formula  symmetry  case  theory  remark  result
tungsten carbide (WC)  P-6m2, #187  Cu diffusing interstitially  RPBE on r²SCAN geometries  not checked against measurements  activation energy for migration within the (001) plane 3.54 eV; E$_m$ (3D), upper bound 5.42 eV; solution energy at the highest saddle point, relative to bulk Cu 9.97 eV
Si(100)-(2×1), with one H on each dimer atom  -  reaction SiHCl3 → SiHCl2* + Cl* (opening one of the surface's Si-Si bonds), 1.18 nm² cell, gas at 10 Pa  transition-state theory on ωB97M-V//r²SCAN+rVV10  r2SCAN+rVV10 missed its lab check on sticking probabilities; a lower path may exist; with estimated vibrations  log10 of the surface reaction rate constant relative to the adsorbed state, k in s⁻¹, T = 250 °C -12.2